| Crystal | Space group | Method | Remark | Hole mass (harmonic mean over directions) [m_e] |
|---|---|---|---|---|
| ordered Ge$_{2.5}$Si$_{0.5}$N$_4$ | Pm | DFT (PBEsol) | doubtful | 6.763 |
| CdZnAl4O8 | Cm | PBE+D3(BJ) | doubtful | 2.669 |
| Pb2ZrTiO6 | I4/m | DFT (PBEsol) | - | 0.645 |
| chalcopyrite LiInS2 | I-42d | DFT-LDA | - | 0.546 |